formula, space group, theory, result
Mg2YSbO6, "R3, no. 146", rSCAN, volume 11.6 Å3/atom
Nb3Pt2, "I4/mmm, no. 139", r2SCAN meta-GGA, E_form -0.49 eV atom⁻¹